- HLaO (F-43m, cubic): HSE06 calculated band-gap energy 4.81 eV